Computed values

## K$_7$Si$_3$C$_{32}$F$_{21}$ in P3, trigonal
r²SCAN+rVV10 results
density ρ: 2.35 g cm⁻³
energy relative to the most stable decomposition products: 122 meV/atom
cohesive energy per atom: 6.08 eV/atom

## Cs$_4$KMnS$_4$ in C2/c, monoclinic
PBE results
density ρ: 3.22 g cm⁻³
energy relative to the most stable decomposition products: 20 meV/atom
cohesive energy per atom: 2.99 eV/atom

## V$_5$B$_3$C in Cmcm, orthorhombic
r²SCAN results
density ρ: 5.73 g cm⁻³
energy relative to the most stable decomposition products: 91 meV/atom
cohesive energy per atom: 6.22 eV/atom
DOS(E$_F$): 0.44 per eV per atom

## CrCoB in Pnma, orthorhombic
r²SCAN results
density ρ: 7.32 g cm⁻³
energy relative to the most stable decomposition products: 59 meV/atom
cohesive energy per atom: 5.02 eV/atom
DOS(E$_F$): 0.48 per eV per atom

## MgSc2SiO6 in R3
r²SCAN results
density ρ: 3.97 g cm⁻³
energy relative to the most stable decomposition products: 127 meV/atom
cohesive energy per atom: 6.49 eV/atom

## RbLu2ScO5 in R3m
r²SCAN+rVV10 results
density ρ: 7.43 g cm⁻³
energy relative to the most stable decomposition products: 83 meV/atom
cohesive energy per atom: 6.60 eV/atom

## Ca$_2$NI in R$\bar{3}$m, rhombohedral
r²SCAN results
density ρ: 4.03 g cm⁻³
energy relative to the most stable decomposition products: -67 meV/atom
cohesive energy per atom: 3.93 eV/atom

## FeSbF$_6$ in R$\bar{3}$, rhombohedral
r²SCAN+U results
density ρ: 4.07 g cm⁻³